[r²SCAN] CuCoS₂ (R3̄m, #166): mean electron effective mass = 0.47 electron masses
[GLLB-SC] GeSi2O6 (C222): mean electron effective mass = 0.59 electron masses
[PBEsol+D3(BJ)] demicheleite-(Cl) (BiSCl) (Pnma), -1.5% uniaxial strain along [010]: mean electron effective mass = 0.75 electron masses
[GGA-PBEsol] SnWO5 (Pm), -1% biaxial strain in the (001) plane (remark: doubtful): mean electron effective mass = 0.53 electron masses
[LDA] GeTi₂O₆ (C222, #21) (remark: doubtful): mean electron effective mass = 1.53 electron masses
[GGA-PBE] PbGeTi₂O₆ (I4mm, #107) (remark: doubtful): mean electron effective mass = 1.40 electron masses
[GGA-PBEsol] Pb₂TiSnO₆ (I4mm, #107): mean electron effective mass = 0.32 electron masses
[r²SCAN] GaAl2P2As (Imm2) (remark: doubtful): mean electron effective mass = 0.34 electron masses
[LDA] KLiNb₂O₆ (R32, #155), at 4 GPa: mean electron effective mass = 0.48 electron masses
[GGA-PBEsol] BiSbSeTe₂, freestanding sheet: mean electron effective mass = 0.09 electron masses
[mBJ] PbSi₂C₃ (Imm2, #44), +2.4% uniaxial strain along [010]: mean electron effective mass = 0.32 electron masses
[r²SCAN] TiSiO₄ (P6₃mc, #186): mean electron effective mass = 2.98 electron masses
[GGA-PBE] InGa₂N₃ (I4̄m2, #119): mean electron effective mass = 0.09 electron masses
[GGA-PBEsol] PbAl2ZrO6 (R32): mean electron effective mass = 1.29 electron masses
[LDA] rock salt RbH (Fm3̄m, #225), -2% biaxial strain in the (001) plane: mean electron effective mass = 0.44 electron masses
[GGA-PBE] Y₂Sc₂InN₅ (R3m, #160), -4.5% biaxial strain in the (11-20) plane (remark: doubtful): mean electron effective mass = 0.33 electron masses
[revPBE] LuSc₃O₆ (R3, #146): mean electron effective mass = 1.97 electron masses
[rSCAN] Ba₂ScNbO₆ (P4/mmm, #123) (remark: doubtful): mean electron effective mass = 0.47 electron masses
[LDA] FeGa₃ (P4₂/mnm, #136), on the lattice of OsGa3 (remark: doubtful): mean electron effective mass = 1.69 electron masses
[r²SCAN] In₂GaAlS₆ (P6̄m2, #187): mean electron effective mass = 0.16 electron masses
[SCAN] Na₃InF₆ (Fm3̄m, #225): mean electron effective mass = 0.58 electron masses
[r²SCAN] ordered Ge₀.₅Si₀.₅O₂ (P321, #150), -1% biaxial strain in the (0001) plane: mean electron effective mass = 0.57 electron masses
[GGA-PBEsol] ordered AlAs₀.₈Sb₀.₂ (R3m, #160), +0.8% uniaxial strain along [0001]: mean electron effective mass = 0.32 electron masses
[revPBE] orthorhombic ZnGeN₂, +1.5% biaxial strain in the (001) plane: mean electron effective mass = 0.17 electron masses
[GGA-PBE] Sr₃MgPtO₆ (R3̄c, #167) (remark: doubtful): mean electron effective mass = 5.77 electron masses
[WC] Ba₂InNbO₆ (P4/mmm, #123): mean electron effective mass = 0.43 electron masses
[GGA-PBEsol] MgIn₂HfO₆ (P3̄m1, #164), +2.25% uniaxial strain along [11-20], other dimensions held: mean electron effective mass = 0.29 electron masses
[GGA-PBE] ordered Sn₀.₁₂₅Si₀.₈₇₅C (R3m, #160), +2% uniaxial strain along [11-20] (remark: doubtful: the gap is so narrow that the bands may be inverted): mean electron effective mass = 0.42 electron masses
[r²SCAN] Si₂N₂O (Cmc2₁, #36): mean electron effective mass = 0.46 electron masses
[SCAN] RbPbI2Br (P4/mmm), at 3 GPa: mean electron effective mass = 0.13 electron masses
[r²SCAN+rVV10] ScPb₂SbO₆ (P4/mmm, #123), +2.4% biaxial strain in the (100) plane: mean electron effective mass = 0.30 electron masses
[r²SCAN] AgNbO3 (Pm-3m): mean electron effective mass = 0.42 electron masses